Simulation summary

compound & symmetry & system & theory & result \\
\hline
lead(II) zirconate & P4mm & same cell size and shape as PbSnO3 & r²SCAN & mean nearest-neighbour (NN) spacing 2.121 Å; average distance from the Zr site to its 6 nearest neighbors 2.063 Å \\
AgCu2Al & Pm & under uniaxial strain of +2.4% in the [010] direction, other dimensions fixed & r²SCAN & mean nearest-neighbour (NN) spacing 2.598 Å; shortest Cu–neighbor distance in the first coordination shell 2.547 Å; maximum first-shell bond length around copper 2.846 Å \\
Zr2Ti2C3 & C2/m & under +1.5% shear between [001] and [010] & r²SCAN & mean nearest-neighbour (NN) spacing 2.174 Å; shortest Zr–neighbor distance in the first coordination shell 2.293 Å; maximum first-shell bond length around zirconium 2.396 Å \\
SrMg2Hg6 & Immm & same cell size and shape as SrMg2Zn6 & r²SCAN & mean nearest-neighbour (NN) spacing 2.648 Å; mean first-shell distance at the Hg site 2.765 Å \\